Computed values

r²SCAN with HSE06 band edges run on c-Si, substitutional Ga dopant finished: no. of unpaired e⁻ (charge 0) = 1, no. of unpaired e⁻ (charge -1) = 0.00